- reaction MoCp2Cl2* + H* → MoCp2Cl* + HCl* on Mo(110): harmonic transition-state theory on optB88-vdW//rev-vdW-DF2 (remark: the same calculation in rev-vdW-DF2 missed its lab check on barriers; the barrier may be far too high, as the path may not begin at the reactant's lowest pose; probably too high; only an estimate, as no saddle converged) base-10 logarithm of the per-site forward rate constant in s⁻¹ at 200 °C and unit coverages -19.4, base-10 logarithm of the per-site forward rate constant in s⁻¹ at 300 °C and unit coverages -13.3, base-10 logarithm of the per-site forward rate constant in s⁻¹ at 400 °C and unit coverages -9.1, base-10 logarithm of the per-site reverse rate constant in s⁻¹ at 300 °C and unit coverages -20.2
- dissociation of adsorbed H2O into adsorbed OH and H on O-precovered Rh(111) (7.9 O atoms per nm²), A = 1.01 nm²: harmonic transition-state theory on r2SCAN+rVV10//rev-vdW-DF2 (remark: the same calculation in rev-vdW-DF2 missed its lab check on clean surfaces' barriers; the layer rearranges into a higher form than its reference, and a lower one may exist; the barrier may be too high, as the path starts above the reactants' lowest state; the search may have missed a lower arrangement of the layer; the slab's lower magnetic state isn't used) decadic logarithm of the forward rate coefficient in s⁻¹ at 200 °C -8.3, decadic logarithm of the forward rate coefficient in s⁻¹ at 300 °C -4.6, decadic logarithm of the forward rate coefficient in s⁻¹ at 400 °C -2.0, base-10 logarithm of the per-site reverse rate constant in s⁻¹ at 300 °C and unit coverages 2.8
- the reaction Al(C2H5)(MeCp)* → Al(C2H5)* + (MeCp)* on Al/Sc-terminated Al3Sc(111): harmonic transition-state theory on RPBE//rev-vdW-DF2 decadic logarithm of the forward rate coefficient in s⁻¹ at 200 °C 11.6, decadic logarithm of the forward rate coefficient in s⁻¹ at 300 °C 11.7, decadic logarithm of the forward rate coefficient in s⁻¹ at 400 °C 11.8, base-10 logarithm of the per-site reverse rate constant in s⁻¹ at 300 °C and unit coverages 4.0
- the reaction SiI3* → SiI2* + I* on Si-terminated IrSi(011) (axes b < a < c): harmonic transition-state theory on rev-vdW-DF2 (remark: this method missed its lab check on barriers; the saddle has no imaginary mode on a rigid slab) decadic logarithm of the forward rate coefficient in s⁻¹ at 200 °C 12.3, decadic logarithm of the forward rate coefficient in s⁻¹ at 300 °C 12.3, decadic logarithm of the forward rate coefficient in s⁻¹ at 400 °C 12.3, base-10 logarithm of the per-site reverse rate constant in s⁻¹ at 300 °C and unit coverages 6.1
- SiFCH3* → CH3* + SiF* on Si-terminated TaSi2(10-12): harmonic transition-state theory on rev-vdW-DF2 (remark: this method missed its lab check on barriers; the barrier may be too low, as DFT didn't follow the whole path) decadic logarithm of the forward rate coefficient in s⁻¹ at 200 °C 3.2, decadic logarithm of the forward rate coefficient in s⁻¹ at 300 °C 4.7, decadic logarithm of the forward rate coefficient in s⁻¹ at 400 °C 5.8, base-10 logarithm of the per-site reverse rate constant in s⁻¹ at 300 °C and unit coverages 2.6
- the reaction MoH2Cp2* → MoHCp2* + H* on Si-terminated hexagonal MoSi2(10-11): harmonic transition-state theory on RPBE//rev-vdW-DF2 decadic logarithm of the forward rate coefficient in s⁻¹ at 200 °C 9.3, decadic logarithm of the forward rate coefficient in s⁻¹ at 300 °C 9.8, decadic logarithm of the forward rate coefficient in s⁻¹ at 400 °C 10.2, log10 of the reactive sticking probability at 300 °C -7.9
- dissociation step *Ti(NH2)Cl4 → *TiCl4 + *NH2 on the (100) facet of TiN terminated by both N and Ti: harmonic transition-state theory on rev-vdW-DF2 (remark: this method missed its lab check on barriers) decadic logarithm of the forward rate coefficient in s⁻¹ at 200 °C 1.2, decadic logarithm of the forward rate coefficient in s⁻¹ at 300 °C 3.2, decadic logarithm of the forward rate coefficient in s⁻¹ at 400 °C 4.7, base-10 logarithm of the per-site reverse rate constant in s⁻¹ at 300 °C and unit coverages 2.4
- reaction Ru(C2H5)Cp(CO)2* + O* → Ru(CH3CH)Cp(CO)2* + OH* on Ru(0001) precovered with 7.5 O per nm², A = 1.59 nm²: harmonic transition-state theory on r2SCAN+rVV10//rev-vdW-DF2 (remark: the same calculation in rev-vdW-DF2 missed its lab check on clean surfaces' barriers; an adsorbed state may be short-lived; may be too fast, as any rise to the separated fragments isn't counted) base-10 logarithm of the per-site forward rate constant in s⁻¹ at 200 °C and unit coverages 2.1, base-10 logarithm of the per-site forward rate constant in s⁻¹ at 300 °C and unit coverages 3.9, base-10 logarithm of the per-site forward rate constant in s⁻¹ at 400 °C and unit coverages 5.3
- the reaction CHCHCHC* → CHCHC* + CH* on Si-terminated Mo3Si(110): harmonic transition-state theory on r2SCAN+rVV10//rev-vdW-DF2 (remark: the same calculation in rev-vdW-DF2 missed its lab check on barriers) decadic logarithm of the forward rate coefficient in s⁻¹ at 200 °C -1.8, decadic logarithm of the forward rate coefficient in s⁻¹ at 300 °C 0.8, decadic logarithm of the forward rate coefficient in s⁻¹ at 400 °C 2.6, base-10 logarithm of the per-site reverse rate constant in s⁻¹ at 300 °C and unit coverages 1.3
- *Rh(C2H5)(PF3)2 → *Rh(C2H4)(PF3)2 + *H on the Al/Rh-terminated RhAl(110) facet: harmonic transition-state theory on r2SCAN+rVV10//rev-vdW-DF2 (remark: the same calculation in rev-vdW-DF2 missed its lab check on barriers) decadic logarithm of the forward rate coefficient in s⁻¹ at 200 °C 5.9, decadic logarithm of the forward rate coefficient in s⁻¹ at 300 °C 7.1, decadic logarithm of the forward rate coefficient in s⁻¹ at 400 °C 8.0, base-10 logarithm of the per-site reverse rate constant in s⁻¹ at 300 °C and unit coverages 2.7
- dissociation of SiI2OCH(CH2N(CH3)2)(CH3)* into SiIOCH(CH2N(CH3)2)(CH3)* and I* on Ni-terminated δ-Ni2Si(100) (cell axes b < a < c): harmonic transition-state theory on r2SCAN+rVV10//rev-vdW-DF2 (remark: the same calculation in rev-vdW-DF2 missed its lab check on barriers) decadic logarithm of the forward rate coefficient in s⁻¹ at 200 °C 10.4, decadic logarithm of the forward rate coefficient in s⁻¹ at 300 °C 10.8, decadic logarithm of the forward rate coefficient in s⁻¹ at 400 °C 11.0, base-10 logarithm of the per-site reverse rate constant in s⁻¹ at 300 °C and unit coverages 6.5
- the reaction C2H5* → CH3* + CH2* on Ni/Si-terminated NiSi(111): harmonic transition-state theory on RPBE//rev-vdW-DF2 decadic logarithm of the forward rate coefficient in s⁻¹ at 200 °C -11.5, decadic logarithm of the forward rate coefficient in s⁻¹ at 300 °C -7.3, decadic logarithm of the forward rate coefficient in s⁻¹ at 400 °C -4.3, base-10 logarithm of the per-site reverse rate constant in s⁻¹ at 300 °C and unit coverages -9.7
- reaction Pt(CH2)(CH3)* → Pt(CH3)* + CH2* on Si-terminated PtSi(011) (axes b < a < c): harmonic transition-state theory on RPBE//rev-vdW-DF2 decadic logarithm of the forward rate coefficient in s⁻¹ at 200 °C 8.4, decadic logarithm of the forward rate coefficient in s⁻¹ at 300 °C 9.2, decadic logarithm of the forward rate coefficient in s⁻¹ at 400 °C 9.7, base-10 logarithm of the per-site reverse rate constant in s⁻¹ at 300 °C and unit coverages 9.1
- surface decomposition of COOH* to CO2* + H* on the Al termination of θ-CuAl2(001): harmonic transition-state theory on RPBE//rev-vdW-DF2 decadic logarithm of the forward rate coefficient in s⁻¹ at 200 °C 5.0, decadic logarithm of the forward rate coefficient in s⁻¹ at 300 °C 6.3, decadic logarithm of the forward rate coefficient in s⁻¹ at 400 °C 7.3, base-10 logarithm of the per-site reverse rate constant in s⁻¹ at 300 °C and unit coverages 1.4
- HCl_ads + O_ads -> OH_ads + Cl_ads on Mo5Si3(110) (Si-terminated): harmonic transition-state theory on RPBE//rev-vdW-DF2 base-10 logarithm of the per-site forward rate constant in s⁻¹ at 200 °C and unit coverages 9.2, base-10 logarithm of the per-site forward rate constant in s⁻¹ at 300 °C and unit coverages 9.6, base-10 logarithm of the per-site forward rate constant in s⁻¹ at 400 °C and unit coverages 9.9, base-10 logarithm of the per-site reverse rate constant in s⁻¹ at 300 °C and unit coverages 3.2
- TaF3(ads) → TaF2(ads) + F(ads) on Al-terminated Al3Ta(110): harmonic transition-state theory on RPBE//rev-vdW-DF2 decadic logarithm of the forward rate coefficient in s⁻¹ at 200 °C 10.2, decadic logarithm of the forward rate coefficient in s⁻¹ at 300 °C 10.7, decadic logarithm of the forward rate coefficient in s⁻¹ at 400 °C 11.1, base-10 logarithm of the per-site reverse rate constant in s⁻¹ at 300 °C and unit coverages 9.6, log10 of the reactive sticking probability at 300 °C 0.0
- surface reaction between AlH3F* and WOF3* giving WHOF3* and AlH2F* on tungsten (110): harmonic transition-state theory on r2SCAN+rVV10//rev-vdW-DF2 (remark: the same calculation in rev-vdW-DF2 missed its lab check on barriers; the saddle is only one stage's, and another may be higher; DFT didn't follow the whole path) base-10 logarithm of the per-site forward rate constant in s⁻¹ at 200 °C and unit coverages -0.9, base-10 logarithm of the per-site forward rate constant in s⁻¹ at 300 °C and unit coverages 1.5, base-10 logarithm of the per-site forward rate constant in s⁻¹ at 400 °C and unit coverages 3.3, base-10 logarithm of the per-site reverse rate constant in s⁻¹ at 300 °C and unit coverages 7.5
- reaction 2 NH2* → NH3* + NH* on Mo/N-terminated β-Mo2N(001): harmonic transition-state theory on rev-vdW-DF2 (remark: this method missed its lab check on barriers; the barrier may be too low, as DFT didn't follow the whole path) base-10 logarithm of the per-site forward rate constant in s⁻¹ at 200 °C and unit coverages 6.8, base-10 logarithm of the per-site forward rate constant in s⁻¹ at 300 °C and unit coverages 7.9, base-10 logarithm of the per-site forward rate constant in s⁻¹ at 400 °C and unit coverages 8.6
- fragmentation Ti(C6H6)2(a) → Ti(C6H6)(a) + C6H6(a) on (210)-oriented TiSi with silicon termination (axis convention b < c < a): harmonic transition-state theory on r2SCAN+rVV10//rev-vdW-DF2 (remark: the same calculation in rev-vdW-DF2 missed its lab check on barriers; DFT didn't follow the whole path) decadic logarithm of the forward rate coefficient in s⁻¹ at 200 °C 6.0, decadic logarithm of the forward rate coefficient in s⁻¹ at 300 °C 7.0, decadic logarithm of the forward rate coefficient in s⁻¹ at 400 °C 7.8, base-10 logarithm of the per-site reverse rate constant in s⁻¹ at 300 °C and unit coverages 0.3, log10 of the reactive sticking probability at 300 °C -0.6
- the reaction TiCpCl3* → TiCpCl2* + Cl* on Si-terminated C54-TiSi2(111): harmonic transition-state theory on rev-vdW-DF2 (remark: this method missed its lab check on barriers) decadic logarithm of the forward rate coefficient in s⁻¹ at 200 °C 7.8, decadic logarithm of the forward rate coefficient in s⁻¹ at 300 °C 8.5, decadic logarithm of the forward rate coefficient in s⁻¹ at 400 °C 9.0, base-10 logarithm of the per-site reverse rate constant in s⁻¹ at 300 °C and unit coverages 6.2, log10 of the reactive sticking probability at 300 °C -3.8
- dissociation of adsorbed CH3C(O)N into adsorbed CH3CO and N on Ni(111): harmonic transition-state theory on RPBE//rev-vdW-DF2 decadic logarithm of the forward rate coefficient in s⁻¹ at 200 °C 0.7, decadic logarithm of the forward rate coefficient in s⁻¹ at 300 °C 2.7, decadic logarithm of the forward rate coefficient in s⁻¹ at 400 °C 4.2, base-10 logarithm of the per-site reverse rate constant in s⁻¹ at 300 °C and unit coverages 7.2
- the reaction SiClN(CH3)2* → N(CH3)2* + SiCl* on Si-terminated NbSi2(10-12): harmonic transition-state theory on RPBE//rev-vdW-DF2 decadic logarithm of the forward rate coefficient in s⁻¹ at 200 °C 10.1, decadic logarithm of the forward rate coefficient in s⁻¹ at 300 °C 10.7, decadic logarithm of the forward rate coefficient in s⁻¹ at 400 °C 11.1, base-10 logarithm of the per-site reverse rate constant in s⁻¹ at 300 °C and unit coverages 7.1
- reaction Al(C2H5)(EtCp)* → Al(C2H5)* + (EtCp)* on Al/Ir-terminated IrAl(110): harmonic transition-state theory on rev-vdW-DF2 (remark: this method missed its lab check on barriers) decadic logarithm of the forward rate coefficient in s⁻¹ at 200 °C 9.4, decadic logarithm of the forward rate coefficient in s⁻¹ at 300 °C 10.2, decadic logarithm of the forward rate coefficient in s⁻¹ at 400 °C 10.7, base-10 logarithm of the per-site reverse rate constant in s⁻¹ at 300 °C and unit coverages 8.6
- bond scission in adsorbed C2H6 to give 2 CH3* on the Si/Ti-terminated surface of Ti5Si3(0001): harmonic transition-state theory on optB88-vdW//rev-vdW-DF2 (remark: the same calculation in rev-vdW-DF2 missed its lab check on barriers; the program warned about an electronic state) decadic logarithm of the forward rate coefficient in s⁻¹ at 200 °C -4.1, decadic logarithm of the forward rate coefficient in s⁻¹ at 300 °C -1.2, decadic logarithm of the forward rate coefficient in s⁻¹ at 400 °C 0.9, base-10 logarithm of the per-site reverse rate constant in s⁻¹ at 300 °C and unit coverages -15.8, log10 of the reactive sticking probability at 300 °C -13.0
- the reaction WI4* → WI3* + I* on Si-terminated tetragonal WSi2(112): harmonic transition-state theory on RPBE//rev-vdW-DF2 (remark: the surface itself rearranges) decadic logarithm of the forward rate coefficient in s⁻¹ at 200 °C 12.0, decadic logarithm of the forward rate coefficient in s⁻¹ at 300 °C 12.1, decadic logarithm of the forward rate coefficient in s⁻¹ at 400 °C 12.1, base-10 logarithm of the per-site reverse rate constant in s⁻¹ at 300 °C and unit coverages -6.1
- *TaCl5 + *H → *TaCl4 + *HCl step over N-terminated ε-phase TaN(10-11): harmonic transition-state theory on rev-vdW-DF2 (remark: this method missed its lab check on barriers; a much lower path may exist; probably too high; only an estimate, as no saddle converged; a reactant or product has no intact minimum) base-10 logarithm of the per-site forward rate constant in s⁻¹ at 200 °C and unit coverages -10.3, base-10 logarithm of the per-site forward rate constant in s⁻¹ at 300 °C and unit coverages -6.0, base-10 logarithm of the per-site forward rate constant in s⁻¹ at 400 °C and unit coverages -3.0
- AlF3(ads) → AlF2(ads) + F(ads) on Al-terminated RuAl(100): harmonic transition-state theory on RPBE//rev-vdW-DF2 decadic logarithm of the forward rate coefficient in s⁻¹ at 200 °C 1.3, decadic logarithm of the forward rate coefficient in s⁻¹ at 300 °C 3.4, decadic logarithm of the forward rate coefficient in s⁻¹ at 400 °C 4.9, base-10 logarithm of the per-site reverse rate constant in s⁻¹ at 300 °C and unit coverages 7.7, log10 of the reactive sticking probability at 300 °C 0.0
- conversion of Al(CH3CH(CH2)CH3)3 and TiCl4 into Al(CH3CH(CH2)CH3)3Cl and TiCl3 (all adsorbed) on the aluminum-terminated (110) face of Al3Ti: harmonic transition-state theory on optB88-vdW//rev-vdW-DF2 (remark: the same calculation in rev-vdW-DF2 missed its lab check on barriers; the saddle is only one stage's, and another may be higher; DFT didn't follow the whole path) base-10 logarithm of the per-site forward rate constant in s⁻¹ at 200 °C and unit coverages 1.6, base-10 logarithm of the per-site forward rate constant in s⁻¹ at 300 °C and unit coverages 3.7, base-10 logarithm of the per-site forward rate constant in s⁻¹ at 400 °C and unit coverages 5.2, base-10 logarithm of the per-site reverse rate constant in s⁻¹ at 300 °C and unit coverages 3.9
- surface reaction SiHI* → SiI* + H* on the Si-terminated MnP-type RhSi(011) surface (axes b < a < c): harmonic transition-state theory on rev-vdW-DF2 (remark: this method missed its lab check on barriers) decadic logarithm of the forward rate coefficient in s⁻¹ at 200 °C 10.1, decadic logarithm of the forward rate coefficient in s⁻¹ at 300 °C 10.5, decadic logarithm of the forward rate coefficient in s⁻¹ at 400 °C 10.9, base-10 logarithm of the per-site reverse rate constant in s⁻¹ at 300 °C and unit coverages 11.7
- the reaction CoCp(CO)2* → Co(CO)2* + (Cp)* on Si-terminated CoSi2(111): harmonic transition-state theory on rev-vdW-DF2 (remark: this method missed its lab check on barriers; DFT didn't follow the whole path) decadic logarithm of the forward rate coefficient in s⁻¹ at 200 °C 6.7, decadic logarithm of the forward rate coefficient in s⁻¹ at 300 °C 7.9, decadic logarithm of the forward rate coefficient in s⁻¹ at 400 °C 8.7, base-10 logarithm of the per-site reverse rate constant in s⁻¹ at 300 °C and unit coverages -1.0, log10 of the reactive sticking probability at 300 °C -0.1
- the reaction C2H4* + O* → CH2CH* + OH* on Co(0001): harmonic transition-state theory on optB88-vdW//rev-vdW-DF2 (remark: the same calculation in rev-vdW-DF2 missed its lab check on barriers) base-10 logarithm of the per-site forward rate constant in s⁻¹ at 200 °C and unit coverages 1.1, base-10 logarithm of the per-site forward rate constant in s⁻¹ at 300 °C and unit coverages 3.1, base-10 logarithm of the per-site forward rate constant in s⁻¹ at 400 °C and unit coverages 4.6, base-10 logarithm of the per-site reverse rate constant in s⁻¹ at 300 °C and unit coverages 5.9
- dissociation of adsorbed CNC(CH3)NCHO into adsorbed CHNC(CH3)NC and O on Ir(111): harmonic transition-state theory on RPBE//rev-vdW-DF2 decadic logarithm of the forward rate coefficient in s⁻¹ at 200 °C 0.0, decadic logarithm of the forward rate coefficient in s⁻¹ at 300 °C 2.2, decadic logarithm of the forward rate coefficient in s⁻¹ at 400 °C 3.8, base-10 logarithm of the per-site reverse rate constant in s⁻¹ at 300 °C and unit coverages 4.4